Compound, System, Method, Remark, Segregation energy from the same sort of site in bulk CoSi2 (negative if bound) (most stable site) [eV]
Σ5 (310)[001] symmetric tilt grain boundary in fluorite CoSi2 with Ru at the Co site, solute coverage 1.12 atoms/nm², DFT-PBEsol, not checked against measurements; a lower structure may exist, -1.27